DFT results

formula & case & method & remark & energy of the transition state with respect to the neutral dangling bond plus free H$_2$ [eV] & energy change from the isolated neutral dangling bond and gaseous H$_2$ to the final state [eV] & reaction energy at infinite separation of reactants and products [eV] \\
\hline
dangling bond of Si3≡C• type near the SiO$_2$ interface with both polar faces of 4H-SiC (model 2) & 0.8 Å into the 4H-SiC from interface 2, the C face, (000-1), of 4H-SiC against SiO2, total charge 0, reaction: C• + H2 → C-H + H & r2SCAN+rVV10 & one path at one site in one model; the same calculation in HSE06 missed its lab check & 0.79 & 0.66 & 0.25 \\